1. HfTaC2 (#123), oxygen replacing carbon (O(C)) (next to 2 Hf and 4 Ta), sublattice concentration 1/16: PBEsol density of states N(E) averaged over approximately E_F ± 0.4 eV 0.257 states/eV per atom
2. GeSi7 (#146), neutral germanium interstitial (Ge(i)), periodic cell with 32 atoms: PBEsol density of states N(E) averaged over approximately E_F ± 0.4 eV 0.243 states/eV per atom
3. TaMo3S8 (#187), phosphorus replacing sulfur (P(S)) (site 1 of 4), sublattice concentration 1/24: rev-vdW-DF2 density of states N(E) averaged over approximately E_F ± 0.4 eV 0.192 states/eV per atom
4. In3NAsSb (#156), neutral vacancy on the indium sublattice (V(In)) (next to 1 As and 3 Sb), periodic cell with 24 atoms: PBE density of states N(E) averaged over approximately E_F ± 0.4 eV 0.310 states/eV per atom
5. L12 TiPd3 (#221): PBEsol density of states N(E) averaged over approximately E_F ± 0.4 eV 0.361 states/eV per atom
6. Nb8As5P3 (#1): PBE density of states N(E) averaged over approximately E_F ± 0.4 eV 0.286 states/eV per atom, energy relative to the composition-weighted average of NbP and NbAs in their I41md forms 13.34 meV atom⁻¹
7. YbScSi2 (#38), gallium replacing silicon (Ga(Si)) (8-fold site), 12.5% Ga-doped, at a (100) biaxial strain of +0.75% (ordered structure's axes): PBE density of states N(E) averaged over approximately E_F ± 0.4 eV 0.599 states/eV per atom
8. TaNbCo6 (Fm-3m): LDA density of states N(E) averaged over approximately E_F ± 0.4 eV 1.095 states/eV per atom
9. VMoSTe3 (#156), iodine replacing tellurium (I(Te)) (site 2 of 3), sublattice concentration 1/12: vdW-DF-cx density of states N(E) averaged over approximately E_F ± 0.4 eV 0.364 states/eV per atom, spin polarization P close to the Fermi level -28.05 %, cell spin magnetic moment 2.9 μB, largest on-site spin moment 0.769 μB
10. HfTi3Si4 (#6): PBE density of states N(E) averaged over approximately E_F ± 0.4 eV 0.401 states/eV per atom
11. ThNi2Ge2 (#139), antimony replacing germanium (Sb(Ge)), 5.56% Sb-doped, at a (001) biaxial strain of +0.75% (ordered structure's axes): AM05 density of states N(E) averaged over approximately E_F ± 0.4 eV 0.610 states/eV per atom
12. IrPtGeSi (#26): optB88-vdW density of states N(E) averaged over approximately E_F ± 0.4 eV 0.180 states/eV per atom